DFT results

1. HfB<sub>2</sub> (P6/mmm, No. 191), dissolved Os, chemical-potential range limited by precipitation of the pure elements or by vacancies forming spontaneously, without other compounds as competing phases: PBEsol on r2SCAN geometries (remark: the same calculation in r2SCAN missed its lab check; may not be converged with the cell's size; this route is in doubt) Hf-rich equilibrium activation enthalpy of diffusion via V_Hf, with its most stable site as the zero of energy 10.07 eV, activation energy for Hf-vacancy-mediated diffusion at equilibrium under B-rich conditions, referenced to the most stable site 6.83 eV